Compound, Space group, Case, Theory, Theoretical energy band gap [eV]
Sn2Si3C4Ge, "R3m, rhombohedral", at 6 gigapascals, HSEsol, 0.0
Cs4AuHCl2, "P2/m, monoclinic", "uniaxial ε_[010] = +1.5%, ε⊥ = 0", DD-RSH-CAM, 4.9
indium gallium aluminum phosphide InGaAl2P4, "P-42m, tetragonal", uniaxial [001] strain of +2.4%, GLLB-SC, 2.4
CdZn3S2Se2, "Amm2, orthorhombic", -, PBEsol, 1.1